formula	system	theory	remark	In 1s BE shift (initial state only) vs. mean In BE of the defect-free film [eV]	initial-state contribution to the In 1s binding energy shift, referenced to the same atom with no defect present [eV]
amorphous InGaZnO4 (cooled at 3 K/ps)	In atom (bonded to 5 O; to 6 O without the defect; 2.15 Å from the defect) at an O vacancy (charge 0; the missing O was bonded to 1 In, 1 Ga and 2 Zn; nearest metals Ga at 1.5 Å, Zn at 1.5 Å, In at 2.2 Å, Zn at 2.5 Å and Zn at 3.6 Å)	r²SCAN	not checked against measurements; a learned potential made the glass; with the core hole its sign may differ	0.03	0.43